According to DFT-r2SCAN, an isolated sheet of thallium(I) oxide (two monolayers in the same orientation, thallium above thallium) has a binding energy per unit area between the two layers of 0.059 J m-2. At the DFT (LDA) level, an isolated sheet of molybdenum disulfide (180°-twisted bilayer, S-on-S stacking) shows a binding energy per unit area between the two layers of 0.085 J m-2. At the rev-vdW-DF2 level, an isolated sheet of tungsten ditelluride (180°-twisted bilayer with Te in the hollow position) (remark: doubtful) shows a binding energy per unit area between the two layers of 0.276 J m-2. According to PBE+D3(BJ), an isolated sheet of tin disulfide (parallel bilayer, S-on-Sn stacking) has a binding energy per unit area between the two layers of 0.282 J m-2. According to optB88-vdW, an isolated sheet of tungsten disulfide (180°-twisted bilayer with S in the hollow position) has a binding energy per unit area between the two layers of 0.391 J m-2. According to PBE+D3(BJ), an isolated sheet of BiAsSe2Te (two monolayers stacked with a 180° twist, tellurium above bismuth) has a binding energy per unit area between the two layers of 0.412 J m-2. At the MACE-MPA-0+D3(BJ) (machine-learned potential) level, an isolated sheet of WSSe (bilayer, parallel stacking, S above a hollow site) shows a binding energy per unit area between the two layers of 0.526 J m-2. At the MACE-MPA-0+D3(BJ) (machine-learned potential) level, an isolated sheet of InSbSeTe2 (two monolayers in the same orientation, tellurium above tellurium) shows a binding energy per unit area between the two layers of 0.268 J m-2. At the DFT (LDA) level, an isolated sheet of molybdenum ditelluride (two monolayers in the same orientation, tellurium above tellurium) shows a binding energy per unit area between the two layers of 0.079 J m-2. According to PBE+D3(BJ), an isolated sheet of zirconium disulfide (180°-twisted bilayer, S-on-S stacking) has a binding energy per unit area between the two layers of 0.267 J m-2. At the PBE+D3(BJ) level, a sheet of In2SeS (two layers, turned 180°, Se over In) shows a binding energy per unit area between the two layers of 0.289 J m-2. According to CHGNet 0.3.0+D3(BJ) (machine-learned potential), an isolated sheet of GaInSSe (180°-twisted bilayer with Se in the hollow position) has a binding energy per unit area between the two layers of 0.420 J m-2. At the PET-MAD-S 1.6+D3(BJ) (machine-learned potential) level, an isolated sheet of Hf2N2IBr (two monolayers stacked with a 180° twist, iodine above nitrogen) shows a binding energy per unit area between the two layers of 0.337 J m-2. At the PBE+D3(BJ) level, a sheet of Bi2Te3 (two layers, turned 180°, Te over Te) shows a binding energy per unit area between the two layers of 0.223 J m-2. At the PBE+D3(BJ) level, an isolated sheet of indium monosulfide (180°-twisted bilayer, S-on-S stacking) shows a binding energy per unit area between the two layers of 0.178 J m-2. At the PET-OMAD-S+D3(BJ) (machine-learned potential) level, an isolated sheet of platinum diselenide (parallel bilayer, Se-on-Pt stacking) shows a binding energy per unit area between the two layers of 0.787 J m-2. At the PBEsol+D3 level, an isolated sheet of SnSSe (two monolayers stacked with a 180° twist, selenium above sulfur) shows a binding energy per unit area between the two layers of 0.184 J m-2. According to PBE+D3(BJ), an isolated sheet of ZrSeTe (180°-twisted bilayer with Te in the hollow position) has a binding energy per unit area between the two layers of 0.484 J m-2. At the PBE+D3(BJ) level, an isolated sheet of GeSSe (two monolayers stacked with a 180° twist, sulfur above germanium) shows a binding energy per unit area between the two layers of 0.354 J m-2. At the PET-OMAD-S+D3(BJ) (machine-learned potential) level, an isolated sheet of LuLaGeI2 (two monolayers in the same orientation, iodine above iodine) shows a binding energy per unit area between the two layers of 0.312 J m-2. According to r2SCAN+D3(BJ), a sheet of MoSTe (two layers, parallel, Te over Mo) has a binding energy per unit area between the two layers of 0.425 J m-2. According to PBE+D3(BJ), an isolated sheet of PtSSe (two monolayers stacked with a 180° twist, selenium above sulfur) has a binding energy per unit area between the two layers of 0.273 J m-2. According to DFT (LDA), an isolated sheet of cadmium chloride (parallel bilayer, Cl-on-Cd stacking) has a binding energy per unit area between the two layers of 0.214 J m-2. At the PBE+D3(BJ) level, an isolated sheet of ZnSnTe2 (180°-twisted bilayer, Te-on-Te stacking) shows a binding energy per unit area between the two layers of 0.205 J m-2.